DFT results

Formula; Case; Theory; Remark; Result
gaseous InMe3(NH3); name: amminetrimethylindium; PBE0-D3(BJ)//ωB97X-D3(BJ); "not checked against measurements; the ion is at best metastable; a dipole-bound anion wouldn't show in this basis"; adiabatic electron affinity (the anion is in loosely held pieces) -0.18 eV
gaseous InH2(NCMe); name: (acetonitrile)dihydridoindium; ωB97M-V//ωB97X-D3(BJ); not checked against measurements; adiabatic electron affinity (the anion is in loosely held pieces) 1.44 eV
gaseous SiFCl2I; name: dichlorofluoroiodosilane; B2GP-PLYP-D3(BJ)//ωB97X-D3(BJ); not checked against measurements; "adiabatic electron affinity 1.05 eV; anion vertical detachment energy 2.69 eV"
gaseous ZrCp(NMe2)3; name: (cyclopentadienyl)tris(dimethylamido)zirconium; ωB97M-V//ωB97X-D3(BJ); "not checked against measurements; the ion is at best metastable"; "adiabatic electron affinity -0.18 eV; anion vertical detachment energy 0.39 eV"
gaseous SH; name: sulfanyl radical; r²SCAN-D4//ωB97X-D3(BJ); this method's mean absolute error is over its lab check's limit; adiabatic electron affinity 2.21 eV
gaseous Si(NHtBu); name: (tert-butylamido)silicon; PBE0-D3(BJ)//ωB97X-D3(BJ); "not checked against measurements; a ground state's spin is unsure; the ion is at best metastable"; "adiabatic electron affinity 0.15 eV; anion vertical detachment energy 0.39 eV"
gaseous Pd(allyl)2; name: bis(allyl)palladium; PBE0-D3(BJ)//ωB97X-D3(BJ); "not checked against measurements; the ion is at best metastable"; "adiabatic electron affinity -0.04 eV; anion vertical detachment energy 0.74 eV"
gaseous CF3CF=CHF; name: (Z)-1,2,3,3,3-pentafluoropropene; ωB97M-V//ωB97X-D3(BJ); "the ion is twisted about the double bond; the ion is at best metastable"; adiabatic electron affinity -0.04 eV
gaseous Co(CO)(NO)(CNMe); name: carbonyl(methyl isocyanide)(nitrosyl)cobalt; B2GP-PLYP-D3(BJ)//ωB97X-D3(BJ); "not checked against measurements; the double hybrid and the other functionals disagree"; "adiabatic electron affinity 0.34 eV; anion vertical detachment energy 0.96 eV"
gaseous TeOCl2; name: dichlorooxotellurium; B2GP-PLYP-D3(BJ)//ωB97X-D3(BJ); -; adiabatic electron affinity 2.71 eV
gaseous MoO(Me-amd)2; name: bis(N,N'-dimethylacetamidinato)oxomolybdenum; B2GP-PLYP-D3(BJ)//ωB97X-D3(BJ); "not checked against measurements; the ion is at best metastable; a dipole-bound anion wouldn't show in this basis"; adiabatic electron affinity -0.63 eV
gaseous Mo(dmae); name: (2-dimethylaminoethoxo)molybdenum; B2GP-PLYP-D3(BJ)//ωB97X-D3(BJ); "not checked against measurements; a ground state's spin is unsure"; "adiabatic electron affinity (the anion is rearranged) 0.31 eV; anion vertical detachment energy (the anion is rearranged) 0.76 eV"
gaseous ReF4; name: rhenium tetrafluoride; PBE0-D3(BJ)//ωB97X-D3(BJ); "not checked against measurements; a ground state's spin is unsure"; "adiabatic electron affinity 2.89 eV; anion vertical detachment energy 3.05 eV"
gaseous Li(OH); name: hydroxolithium; ωB97M-V//ωB97X-D3(BJ); "not checked against measurements; more diffuse functions might bind the anion more"; "adiabatic electron affinity 0.07 eV; anion vertical detachment energy 0.06 eV"
gaseous CH3CBr(CH2)CH3; -; ωB97M-V//ωB97X-D3(BJ); not checked against measurements; adiabatic electron affinity (the anion is in loosely held pieces) 3.33 eV
gaseous GaCl2(NCMe); name: (acetonitrile)dichlorogallium; ωB97M-V//ωB97X-D3(BJ); not checked against measurements; adiabatic electron affinity (the anion is in loosely held pieces) 3.08 eV
gaseous SeO; name: selenium monoxide; ωB97M-V//ωB97X-D3(BJ); -; adiabatic electron affinity 1.44 eV
gaseous TiI2; name: titanium diiodide; ωB97M-V//ωB97X-D3(BJ); "not checked against measurements; a ground state's spin is unsure"; adiabatic electron affinity 1.67 eV
gaseous CoI; name: cobalt monoiodide; PBE0-D3(BJ)//ωB97X-D3(BJ); "not checked against measurements; a ground state's spin is unsure"; adiabatic electron affinity 1.55 eV
gaseous CMe2; name: dimethylcarbon; r²SCAN-D4//ωB97X-D3(BJ); "this method's mean absolute error is over its lab check's limit; a ground state's spin is unsure"; adiabatic electron affinity 0.54 eV
gaseous CF3OCH3; name: methyl trifluoromethyl ether; ωB97M-V//ωB97X-D3(BJ); not checked against measurements; adiabatic electron affinity (the anion is in loosely held pieces) 0.47 eV
gaseous V(NMe2)2; name: bis(dimethylamido)vanadium; PBE0-D3(BJ)//ωB97X-D3(BJ); "not checked against measurements; a ground state's spin is unsure"; "adiabatic electron affinity 0.38 eV; anion vertical detachment energy 0.89 eV"
gaseous dmamp; name: 1-dimethylamino-2-methyl-2-propoxyl radical; B2GP-PLYP-D3(BJ)//ωB97X-D3(BJ); -; adiabatic electron affinity 2.03 eV
gaseous BMe2(NSi2H6); name: (disilylamino)dimethylborane; PBE0-D3(BJ)//ωB97X-D3(BJ); "not checked against measurements; the ion is at best metastable"; "adiabatic electron affinity -0.60 eV; anion vertical detachment energy 0.88 eV"
gaseous PMe(OSiMe3); name: methyl(trimethylsiloxo)phosphorus; ωB97M-V//ωB97X-D3(BJ); not checked against measurements; adiabatic electron affinity 0.63 eV
gaseous B(NCO)2; name: bis(isocyanato)boron; ωB97M-V//ωB97X-D3(BJ); not checked against measurements; adiabatic electron affinity 1.27 eV
gaseous GaH(OSiMe3); name: hydrido(trimethylsiloxo)gallium; ωB97M-V//ωB97X-D3(BJ); not checked against measurements; adiabatic electron affinity 1.73 eV
gaseous SiMeF(NHSiMe3); name: fluoro(methyl)(trimethylsilylamido)silicon; ωB97M-V//ωB97X-D3(BJ); not checked against measurements; adiabatic electron affinity 1.44 eV
gaseous AlH2(OtBu); name: (tert-butoxo)dihydridoaluminium; r²SCAN-D4//ωB97X-D3(BJ); "not checked against measurements; the ion is at best metastable"; "adiabatic electron affinity 0.29 eV; anion vertical detachment energy 1.06 eV"
gaseous ScH(OH); name: hydrido(hydroxo)scandium; ωB97M-V//ωB97X-D3(BJ); not checked against measurements; adiabatic electron affinity 0.60 eV
gaseous RuMe(CO); name: carbonyl(methyl)ruthenium; r²SCAN-D4//ωB97X-D3(BJ); "not checked against measurements; a ground state's spin is unsure"; "adiabatic electron affinity 1.15 eV; anion vertical detachment energy 1.99 eV"
gaseous MoF2; name: molybdenum difluoride; B2GP-PLYP-D3(BJ)//ωB97X-D3(BJ); "not checked against measurements; a ground state's spin is unsure"; "adiabatic electron affinity 1.36 eV; anion vertical detachment energy 1.96 eV"